Calculated properties

Q: What does GGA-PBE give for WMoSi4 [P21/m]?
A: The N(E) within ~0.4 eV of E<sub>F</sub> is 0.130 states/eV per atom, the arithmetic mean of the Voigt and Reuss shear moduli is 183.8 GPa, the modulus of elasticity (Hill average) is 427.8 GPa, the Poisson's ratio (Voigt–Reuss–Hill average) is 0.164, the aggregate compressional wave velocity V<sub>P</sub> is 7.577 km/s and the S-wave velocity of the polycrystalline material is 4.805 km/s.

Q: What does PBE+D3(BJ) give for Cl substituting for Se in Re$_2$S$_3$Se [Pm] (1 out of 4)?
A: The N(E) within ~0.4 eV of E<sub>F</sub> is 0.332 states/eV per atom.

Q: What does GGA-PBEsol give for a neutral Pb vacancy in Na2CdPb [F-43m] (32-atom cell)?
A: The N(E) within ~0.4 eV of E<sub>F</sub> is 0.262 states/eV per atom.

Task: estimate the r²SCAN result for substitutional aluminum on the germanium site (Al<sub>Ge</sub>) in C1 Ge1 Si4 [P3m1, trigonal] (1 in 4).
Answer: N(E) within ~0.4 eV of E<sub>F</sub> 0.104 states/eV per atom

Task: estimate the SCAN result for N4 Ta3 W1 [P-6m2, hexagonal].
Answer: N(E) within ~0.4 eV of E<sub>F</sub> 0.242 states/eV per atom

Q: What does vdW-DF-C09 give for substitutional bismuth on the tin site (Bi<sub>Sn</sub>) in Pt1 Se4 Sn1 [P-3m1, trigonal] (1 in 4)?
A: The N(E) within ~0.4 eV of E<sub>F</sub> is 0.258 states/eV per atom.

Q: What does PBE+D3(BJ) give for Se8 Ta1 W3 [P-6m2, hexagonal]?
A: The N(E) within ~0.4 eV of E<sub>F</sub> is 0.204 states/eV per atom.

Task: estimate the AM05 result for YThNi4B4C2 [Cmmm].
Answer: N(E) within ~0.4 eV of E<sub>F</sub> 0.474 states/eV per atom

Q: What does DFT-LDA give for substitutional phosphorus on the boron site (P<sub>B</sub>) in hexagonal tantalum diboride (under +0.75% of biaxial strain in the (0001) plane, 25% P)?
A: The N(E) within ~0.4 eV of E<sub>F</sub> is 0.343 states/eV per atom.

Task: estimate the GGA-PBEsol result for substitutional molybdenum on the hafnium site (Mo<sub>Hf</sub>) (next to 2 C and 4 N) in C2 Hf2 N1 Ti1 [I4mm, tetragonal] (1 in 10).
Answer: N(E) within ~0.4 eV of E<sub>F</sub> 0.227 states/eV per atom

Q: What does rev-vdW-DF2 give for a neutral aluminum self-interstitial (Al<sub>i</sub>) in Al2 C1 N1 Zr4 [P-3m1, trigonal] (32-atom cell)?
A: The N(E) within ~0.4 eV of E<sub>F</sub> is 0.370 states/eV per atom.

Task: estimate the r²SCAN result for substitutional bismuth on the tantalum site (Bi<sub>Ta</sub>) (3-fold site) in C1 N2 Ta3 [Amm2, orthorhombic] (16.7% Bi).
Answer: N(E) within ~0.4 eV of E<sub>F</sub> 0.332 states/eV per atom

Q: What does optB88-vdW give for Al4 C6 Hf1 Nb1 [C2/m, monoclinic]?
A: The N(E) within ~0.4 eV of E<sub>F</sub> is 0.496 states/eV per atom.

Task: estimate the DFT-LDA result for Ga substituting for Si (8-fold site) in C49 TiSi2 [Cmcm] (under +1.5% of biaxial strain in the (010) plane, 6.25% Ga).
Answer: N(E) within ~0.4 eV of E<sub>F</sub> 0.295 states/eV per atom

Q: What does PW91 give for AuAg9Bi2 [Cmmm]?
A: The N(E) within ~0.4 eV of E<sub>F</sub> is 0.297 states/eV per atom.

Task: estimate the optB86b-vdW result for HfZrC [Pmn21].
Answer: N(E) within ~0.4 eV of E<sub>F</sub> 0.653 states/eV per atom

Q: What does DFT-LDA give for Li [Fm-3m]?
A: The N(E) within ~0.4 eV of E<sub>F</sub> is 0.506 states/eV per atom, the arithmetic mean of the Voigt and Reuss shear moduli is 6.06 GPa, the modulus of elasticity (Hill average) is 16.04 GPa, the C<sub>11</sub> is 17.88 GPa, the C<sub>12</sub> is 13.73 GPa and the C<sub>44</sub> is 11.95 GPa.
Experimentally, Li (phase not stated) has a shear modulus of 4.2 GPa (83 K, low reliability). Experimentally, Li (β (bcc, A2), Im-3m) has a Young's modulus of 11.4 GPa.

Q: What does GGA-PBEsol give for Mg1 Ni4 S8 [R-3m, rhombohedral] (remark: doubtful)?
A: The N(E) within ~0.4 eV of E<sub>F</sub> is 0.478 states/eV per atom.

Q: What does r²SCAN give for C15 Mg<sub>2</sub>La?
A: The N(E) within ~0.4 eV of E<sub>F</sub> is 0.877 states/eV per atom.

Q: What does GGA-PBE give for Al2 Hf2 Ni1 Ti3 Zr1 [Pm, monoclinic]?
A: The N(E) within ~0.4 eV of E<sub>F</sub> is 1.037 states/eV per atom.

Task: estimate the GGA-PBEsol result for In substituting for Ge (5-fold site) in CaBe2Ge2 [Cmme] (1 in 12).
Answer: N(E) within ~0.4 eV of E<sub>F</sub> 0.182 states/eV per atom

Q: What does GGA-PBEsol give for C5 Si4 Ta1 [P3m1, trigonal]?
A: The N(E) within ~0.4 eV of E<sub>F</sub> is 0.211 states/eV per atom.

Task: estimate the GGA-PBE result for a neutral missing calcium atom (V<sub>Ca</sub>) in Ca1 Cu2 O3 [Pmmn, orthorhombic] (24-atom cell).
Answer: N(E) within ~0.4 eV of E<sub>F</sub> 0.396 states/eV per atom

Task: estimate the GGA-PBEsol result for a neutral missing titanium atom (V<sub>Ti</sub>) (site 1 of 3) in C1 N2 Ti3 [P-3m1, trigonal] (48-atom cell).
Answer: N(E) within ~0.4 eV of E<sub>F</sub> 0.296 states/eV per atom

Q: What does r²SCAN give for Fe3 Mo1 [P6<sub>3</sub>/mmc, hexagonal] (remark: doubtful)?
A: The N(E) within ~0.4 eV of E<sub>F</sub> is 1.073 states/eV per atom, the spin polarization ratio near the Fermi energy is -56.08 % and the largest on-site spin moment is 1.656 μ_B.

Q: What does r²SCAN give for R8 germanium?
A: The N(E) within ~0.4 eV of E<sub>F</sub> is 0.115 states/eV per atom.

Task: estimate the MS2 result for Ag1 Al3 [Pm-3m, cubic].
Answer: N(E) within ~0.4 eV of E<sub>F</sub> 0.371 states/eV per atom

Task: estimate the PBE+D3(BJ) result for a neutral germanium antisite on the carbon site (Ge<sub>C</sub>) (site 2 of 5) in C5 Ge1 Si6 [P1, triclinic] (24-atom cell).
Answer: N(E) within ~0.4 eV of E<sub>F</sub> 0.078 states/eV per atom

Task: estimate the GGA-PBE result for a neutral missing tellurium atom (V<sub>Te</sub>) (site 1 of 2) in mitrofanovite Pt<sub>3</sub>Te<sub>4</sub> (28-atom cell).
Answer: N(E) within ~0.4 eV of E<sub>F</sub> 0.391 states/eV per atom

Q: What does GGA-PBE give for a neutral arsenic self-interstitial (As<sub>i</sub>) in As1 In1 Pd5 [P4/mmm, tetragonal] (28-atom cell)?
A: The N(E) within ~0.4 eV of E<sub>F</sub> is 0.357 states/eV per atom.

Task: estimate the r²SCAN result for CsSeO4 [I41/amd] (remark: doubtful).
Answer: N(E) within ~0.4 eV of E<sub>F</sub> 0.810 states/eV per atom

Q: What does DFT-LDA give for pyrite-type SiP2 [Pa-3]?
A: The N(E) within ~0.4 eV of E<sub>F</sub> is 0.138 states/eV per atom.